Within HSE06 at r2SCAN's lattice, H<sub>i</sub>–F<sub>N</sub> in wurtzite gallium nitride (defect charge +1, C1 point symmetry) is found to have a mean distance from H to 2 Ga neighbours (for the defect's H, 72-site cell, one k-point) of 1.679 Å and a mean distance from F to 2 Ga neighbours (for the defect's F, 72-site cell, one k-point) of 1.940 Å.